| formula | symmetry | case | functional | remark | result |
|---|---|---|---|---|---|
| RhRu₉ | P-6m2 | - | SevenNet-0 (machine-learned potential) | - | elastic constant C44 33.54 GPa; Poisson's ratio (Hill average) 0.461; longitudinal speed of sound in a polycrystal 5.107 km/s; transverse speed of sound in a polycrystal 1.377 km/s; elastic Debye temperature 194.1 K |
| Hf₂Si | I4/mcm | - | SevenNet-0 (machine-learned potential) | - | elastic constant C44 60.63 GPa; Poisson's ratio (Hill average) 0.338; longitudinal speed of sound in a polycrystal 4.377 km/s; transverse speed of sound in a polycrystal 2.163 km/s; elastic Debye temperature 272.0 K |
| AsHfNiSi | P4/nmm | - | MACE-MPA-0 (machine-learned potential) | - | elastic constant C44 97.46 GPa; Poisson's ratio (Hill average) 0.281; longitudinal speed of sound in a polycrystal 5.036 km/s; transverse speed of sound in a polycrystal 2.781 km/s; elastic Debye temperature 369.1 K |
| AsIn₄N₂Sb | P3m1 | - | MACE-MPA-0 (machine-learned potential) | - | elastic constant C44 9.54 GPa; Poisson's ratio (Hill average) 0.398; longitudinal speed of sound in a polycrystal 3.513 km/s; transverse speed of sound in a polycrystal 1.445 km/s; elastic Debye temperature 170.1 K |
| Cd₄HgSe₂Te₃ | R3m | - | PET-OMAD-S (machine-learned potential) | - | elastic constant C44 11.29 GPa; Poisson's ratio (Hill average) 0.360; longitudinal speed of sound in a polycrystal 3.159 km/s; transverse speed of sound in a polycrystal 1.477 km/s; elastic Debye temperature 156.3 K |
| Co₄Fe₁₁MnNi₂Pd₂ | I4mm | - | PET-OMat-S (machine-learned potential) | - | elastic constant C44 105.6 GPa; Poisson's ratio (Hill average) 0.324; longitudinal speed of sound in a polycrystal 5.322 km/s; transverse speed of sound in a polycrystal 2.717 km/s; elastic Debye temperature 396.2 K |
| RuCu8 | I4/mmm | - | MACE-MPA-0 (machine-learned potential) | - | elastic constant C44 88.75 GPa; Poisson's ratio (Hill average) 0.339; longitudinal speed of sound in a polycrystal 4.847 km/s; transverse speed of sound in a polycrystal 2.394 km/s; elastic Debye temperature 346.6 K |
| Ba₂N₄SbV | P4mm | - | PET-MAD-S 1.6 (machine-learned potential) | - | elastic constant C44 33.52 GPa; Poisson's ratio (Hill average) 0.300; longitudinal speed of sound in a polycrystal 5.191 km/s; transverse speed of sound in a polycrystal 2.777 km/s; elastic Debye temperature 360.8 K |
| HfTa4W5 | P4/mmm | - | PET-OMAD-S (machine-learned potential) | - | elastic constant C44 55.38 GPa; Poisson's ratio (Hill average) 0.384; longitudinal speed of sound in a polycrystal 3.969 km/s; transverse speed of sound in a polycrystal 1.722 km/s; elastic Debye temperature 226.1 K |
| NbPtRu₂ | P4/mmm | - | PET-OMat-S (machine-learned potential) | - | elastic constant C44 195.5 GPa; Poisson's ratio (Hill average) 0.261; longitudinal speed of sound in a polycrystal 5.787 km/s; transverse speed of sound in a polycrystal 3.291 km/s; elastic Debye temperature 440.8 K |
| Ga5AlSb3As3 | P3m1 | - | PET-OMAD-S (machine-learned potential) | - | elastic constant C44 27.13 GPa; Poisson's ratio (Hill average) 0.268; Vickers hardness (empirical estimate) 4.484 GPa; longitudinal speed of sound in a polycrystal 4.244 km/s; transverse speed of sound in a polycrystal 2.389 km/s; elastic Debye temperature 268.2 K |
| CaIr2In2 | I4/mmm | started as Fmmm | MACE-MPA-0 (machine-learned potential) | - | elastic constant C44 20.54 GPa; Poisson's ratio (Hill average) 0.387; longitudinal speed of sound in a polycrystal 3.445 km/s; transverse speed of sound in a polycrystal 1.482 km/s; elastic Debye temperature 177.3 K |
| Pt2ZnSn4 | R-3m | - | PET-OMAD-S (machine-learned potential) | - | elastic constant C44 27.68 GPa; Poisson's ratio (Hill average) 0.368; longitudinal speed of sound in a polycrystal 3.495 km/s; transverse speed of sound in a polycrystal 1.598 km/s; elastic Debye temperature 193.1 K |
| AsC₂GaMn₄ | P-6m2 | - | MACE-MPA-0 (machine-learned potential) | - | elastic constant C44 40.84 GPa; Poisson's ratio (Hill average) 0.209; longitudinal speed of sound in a polycrystal 4.516 km/s; transverse speed of sound in a polycrystal 2.739 km/s; elastic Debye temperature 405.2 K |
| Rh3Pt5 | I-4m2 | - | PET-OMAD-S (machine-learned potential) | - | elastic constant C44 121.1 GPa; Poisson's ratio (Hill average) 0.326; longitudinal speed of sound in a polycrystal 4.699 km/s; transverse speed of sound in a polycrystal 2.389 km/s; elastic Debye temperature 327.6 K |
| As₄Ga₃In₅P₄ | R3m | - | PET-MAD-S 1.6 (machine-learned potential) | - | elastic constant C44 28.95 GPa; Poisson's ratio (Hill average) 0.279; Vickers hardness (empirical estimate) 4.898 GPa; longitudinal speed of sound in a polycrystal 4.593 km/s; transverse speed of sound in a polycrystal 2.544 km/s; elastic Debye temperature 288.6 K |
| Cu₂Fe₄ScTi₅ | I4/mmm | - | MACE-MPA-0 (machine-learned potential) | - | elastic constant C44 58.25 GPa; Poisson's ratio (Hill average) 0.319; longitudinal speed of sound in a polycrystal 5.809 km/s; transverse speed of sound in a polycrystal 2.993 km/s; elastic Debye temperature 416.5 K |
| Co4PtRh3 | R3m | - | MACE-MPA-0 (machine-learned potential) | - | elastic constant C44 91.81 GPa; Poisson's ratio (Hill average) 0.293; longitudinal speed of sound in a polycrystal 5.680 km/s; transverse speed of sound in a polycrystal 3.075 km/s; elastic Debye temperature 433.3 K |
| Co₈Nb₂NiTi | P3m1 | - | SevenNet-0 (machine-learned potential) | - | elastic constant C44 31.75 GPa; Poisson's ratio (Hill average) 0.391; longitudinal speed of sound in a polycrystal 5.447 km/s; transverse speed of sound in a polycrystal 2.307 km/s; elastic Debye temperature 336.6 K |
| AlFe₆Si | R-3m | - | PET-OMat-S (machine-learned potential) | - | elastic constant C44 63.24 GPa; Poisson's ratio (Hill average) 0.303; longitudinal speed of sound in a polycrystal 6.085 km/s; transverse speed of sound in a polycrystal 3.232 km/s; elastic Debye temperature 479.7 K |
| Cr5Mo4Fe | P4/mmm | - | SevenNet-l3i5 (machine-learned potential) | - | elastic constant C44 64.41 GPa; Poisson's ratio (Hill average) 0.371; longitudinal speed of sound in a polycrystal 5.794 km/s; transverse speed of sound in a polycrystal 2.621 km/s; elastic Debye temperature 373.0 K |
| Bi₂GaHf₃Zr₃ | P-62m | - | MACE-MPA-0 (machine-learned potential) | - | elastic constant C44 73.32 GPa; Poisson's ratio (Hill average) 0.281; longitudinal speed of sound in a polycrystal 4.043 km/s; transverse speed of sound in a polycrystal 2.233 km/s; elastic Debye temperature 263.1 K |
| GaScSi₂ | P-3m1 | - | SevenNet-l3i5 (machine-learned potential) | - | elastic constant C44 17.20 GPa; Poisson's ratio (Hill average) 0.434; longitudinal speed of sound in a polycrystal 5.042 km/s; transverse speed of sound in a polycrystal 1.724 km/s; elastic Debye temperature 221.0 K |
| Pb4Sn3Te7 | R3m | - | SevenNet-0 (machine-learned potential) | - | elastic constant C44 35.58 GPa; Poisson's ratio (Hill average) 0.266; longitudinal speed of sound in a polycrystal 3.082 km/s; transverse speed of sound in a polycrystal 1.742 km/s; elastic Debye temperature 177.5 K |
| Ca₂GeMgN | P4/mmm | - | HSE06 | - | elastic constant C44 67.62 GPa; Poisson's ratio (Hill average) 0.181; longitudinal speed of sound in a polycrystal 6.536 km/s; transverse speed of sound in a polycrystal 4.078 km/s; elastic Debye temperature 494.2 K |
| Al₂Hf₂Ni₃Pd | P3m1 | - | MACE-MPA-0 (machine-learned potential) | - | elastic constant C44 59.37 GPa; Poisson's ratio (Hill average) 0.317; longitudinal speed of sound in a polycrystal 5.090 km/s; transverse speed of sound in a polycrystal 2.636 km/s; elastic Debye temperature 355.1 K |
| Mg2Cd2ZnSe5 | R3m | - | MACE-MPA-0 (machine-learned potential) | - | elastic constant C44 28.28 GPa; Poisson's ratio (Hill average) 0.317; longitudinal speed of sound in a polycrystal 4.155 km/s; transverse speed of sound in a polycrystal 2.152 km/s; elastic Debye temperature 257.1 K |
| AgWZr₂ | P4/mmm | - | MACE-MPA-0 (machine-learned potential) | - | elastic constant C44 35.72 GPa; Poisson's ratio (Hill average) 0.360; longitudinal speed of sound in a polycrystal 3.990 km/s; transverse speed of sound in a polycrystal 1.867 km/s; elastic Debye temperature 231.9 K |
| Au₄CoCu₃ | P3m1 | - | EAM (force field) | - | elastic constant C44 31.43 GPa; Poisson's ratio (Hill average) 0.397; longitudinal speed of sound in a polycrystal 3.633 km/s; transverse speed of sound in a polycrystal 1.503 km/s; elastic Debye temperature 207.3 K |
| AsCaCo₂P | I4mm | - | MACE-MPA-0 (machine-learned potential) | doubtful: it relaxed to a cell whose proportions differ from the given one's by over 8% | elastic constant C44 29.29 GPa; Poisson's ratio (Hill average) 0.299; longitudinal speed of sound in a polycrystal 4.217 km/s; transverse speed of sound in a polycrystal 2.258 km/s; elastic Debye temperature 297.8 K |
| CoPdS₃ | R3c | - | PET-OMAD-S (machine-learned potential) | - | elastic constant C44 58.43 GPa; Poisson's ratio (Hill average) 0.336; longitudinal speed of sound in a polycrystal 5.925 km/s; transverse speed of sound in a polycrystal 2.945 km/s; elastic Debye temperature 397.1 K |
| Co₃Fe₂Ni₂ | R3m | - | MEAM (force field) | - | elastic constant C44 76.99 GPa; Poisson's ratio (Hill average) 0.322; longitudinal speed of sound in a polycrystal 6.069 km/s; transverse speed of sound in a polycrystal 3.110 km/s; elastic Debye temperature 462.4 K |